With optB88-vdW, we obtain for an antimony dopant on a cobalt site in CoB₂O₄ (space group C2/c) (25% Sb substitution) (remark: not the ground state) a cell spin magnetic moment of 8 Bohr magnetons and a maximum spin magnetic moment on a single atom of 2.431 Bohr magnetons.